Computed values

Q: What does r²SCAN+rVV10 give for Mg3BiSb [P21/m]?
A: The electron mass (along b) is 0.14 m_e, the electron mass (along a) is 0.73 m_e and the electron mass (normal to the ab plane) is 1.5 m_e.

Q: What does r²SCAN+rVV10 give for OsBr5Cl [P-1]?
A: The energy of formation is -0.2 eV per atom.

Q: What does r2SCAN give for monoclinic Cu2S2TeZr [C2/m]?
A: The elastic constant (C46) is 1.5 GPa.

Task: estimate the r²SCAN+rVV10 result for monoclinic C14H12F2MnO6 [P21/c].
Answer: electron mass (at 9° from c) 2.3 m_e, electron mass (along b) 2.6 m_e and electron mass (at 9° from the normal to the bc plane) 4.0 m_e